Calculations on Ba6Bi2NS in Fm-3m with r2SCAN+rVV10 yield a CIELAB lightness L* of 64, a color coordinate a* of 1, a CIE 1976 b* coordinate of -3 and a metric chroma C*ab of 3.
With DFT-r2SCAN, we obtain for Ni2Rh3Ir2 in P-1 a site-resolved magnetic moment (Ni) of 0.60 μB and a site-resolved magnetic moment (Ir) of 0.13 μB.
With DFT-r2SCAN, we obtain for MgHfZr2N4 in P2/m a shear modulus of 166 GPa, a Young modulus of 404 GPa, a Poisson's ratio (μ) of 0.21, a crystallographic density Dx of 7.91 g/cm3, an inverse volume compressibility of 236 GPa and a Ranganathan–Ostoja-Starzewski anisotropy index of 0.02.
Calculations on La2EuS4 in I-42d with DFT-r2SCAN yield a mean Bader effective charge QB of La of 1.89 e, a mean Bader effective charge QB of Eu of 1.51 e and a mean Bader effective charge QB of S of -1.32 e.